DFT results

Crystal; Space group; Functional; Formation energy from the elements [eV/atom]
FeGe2; Fm-3m; DFT (r2SCAN); 0.21
lanthanum thorium arsenide (LaTh3As4); Cmmm; r2SCAN+rVV10; -1.67